Computed values

PBEsol predicts that cinnabar mercury(II) telluride has a lattice constant a of 4.511 Å and a lattice constant c of 10.16 Å.

PBEsol+DMFT gives Cu-site Mg in calcium copper oxide (CaCuO2) (space group No. 123) (25% Mg doping) a largest lasting moment of a d shell in the paramagnet of 0.400 μB and a largest instantaneous moment of a d shell of 0.901 μB.

HSEsol predicts that intermetallic Co2Pd2Ni(110) (space group No. 107) (film 7.4 angstroms in thickness) has a work function of 4.62 eV.

optB88-vdW gives LaIrPdSb2 (space group Cmme) (remark: doubtful: the k-mesh, or the interpolation on it, may be too coarse) a density of states within about 0.4 eV of the Fermi level of 0.444 states/eV per atom.

HSE06 predicts that Si-site Pb (site 2 of 3) in breyite (monocalcium silicate) (1/6 substitution) has a theoretical widest gap near the Fermi level of 4.247 eV and a theoretical gap between filled and empty levels of 4.247 eV.

PBEsol predicts that rhodium aluminum gallium germanide (Rh4AlGa3Ge2) (space group No. 8) has a density of states within about 0.4 eV of the Fermi level of 0.480 states/eV per atom and an energy of mixing from Rh2Ga2Ge and Rh2Al2Ge in the P-3m1 structure of 0.080 meV/atom.

r2SCAN predicts that a neutral interstitial He atom in Ag3SbSe3 (space group No. 148) (28-atom supercell, elemental reference states) has a formation energy of 0.21 eV.

optB86b-vdW predicts that Te substituting for Se (next to 2 Mo and 1 Sn) in a sheet of SnMoSe4 (1 in 24) (remark: doubtful: it includes the strain energy of another functional's geometry) has a substitution energy of 0.45 eV.

r2SCAN gives barium palladium germanide (BaPdGe2) (space group No. 166) a density of states within about 0.4 eV of the Fermi level of 0.317 states/eV per atom.

HSE06 predicts that the (010) surface of TaNiP (space group Pnma) (7.1 Å film) has a work function of 4.49 eV.

r2SCAN predicts that intermetallic Y2CoAl (space group No. 123) has a lattice constant a of 3.480 Å and a lattice constant c of 7.198 Å.

AM05 gives Hg-site Ga (9-fold site) in intermetallic Ca5Hg3 (space group No. 69) (1/12 substitution) a density of states within about 0.4 eV of the Fermi level of 0.871 states/eV per atom.

v2-sregTM predicts that Hf6Sb2As(10-10) (space group No. 189) (film 19.4 angstroms in thickness) has a theoretical band gap of 0.00 eV.

HSE12s predicts that intermetallic BaPt2Zn2(100) (space group No. 139) (film 6.5 angstroms in thickness) (remark: doubtful: it includes the strain energy of another functional's geometry) has a surface energy of 0.90 J/m².

r2SCAN+SOC predicts that a neutral C interstitial in AuSn3Te4 (space group R3m) (32-atom cell, from the pure elements) (remark: doubtful: it includes the strain energy of another functional's geometry) has a formation energy of 4.13 eV.

r2SCAN predicts that Sc-site Zr in intermetallic YScRhNi (space group No. 216) (1/8 substitution) has a lattice constant a of 6.601 Å, a mean distance from the doped site to its 8 nearest neighbours of 2.807 Å and a change in volume per atom of 0.384 %.

PBEsol gives the (110) surface of Nb2FePd (space group P4/mmm) (6.0 Å film) a density of states within about 0.2 eV of the Fermi level of 0.990 states/eV per atom.

SevenNet-l3i5+D3(BJ) (machine-learned potential) gives LiLa2NbO6 (space group P21/c) a lowest optical phonon at the zone centre (negative if imaginary) of 65.32 cm⁻¹.

r2SCAN predicts that intermetallic HfFePtAl (space group No. 216) has a formation energy of -0.70 eV per atom.

rev-vdW-DF2 gives Hf substituting for Ta in TaAs (space group I41md) (1 in 18) (remark: doubtful: it includes the strain energy of another functional's geometry) a substitution energy of -0.87 eV.

SevenNet-l3i5 (machine-learned potential) predicts that Ga-site Cd in intermetallic Mg2PdGa3 (space group No. 194) (1/18 substitution) has a substitution energy of 0.33 eV.

PBEsol+SOC gives Ge-site Sn in gadolinium copper germanide (GdCuGe) (space group No. 194) (1/8 substitution) a density of states within about 0.4 eV of the Fermi level of 0.553 states/eV per atom, a net spin moment of the cell of 55.98 μB, a largest spin moment on one atom of 6.761 μB and a largest orbital moment on one atom, in size of 0.051 μB.

SG4 gives AuAlS2 (space group C2/m) a shear modulus (Hill average) of 29.54 GPa, a Young's modulus (Hill average) of 79.64 GPa, a Poisson's ratio (Hill average) of 0.348, a longitudinal speed of sound in a polycrystal of 4.471 km/s, a transverse speed of sound in a polycrystal of 2.159 km/s and an elastic Debye temperature of 271.4 K.

PBEsol gives Ta-site Hf in tantalum niobium vanadium nitride (Ta2Nb4VN7) (space group No. 187) (16.7% Hf doping) (remark: doubtful) a net spin moment of the cell of 0.200 μB and a largest spin moment on one atom of 0.022 μB.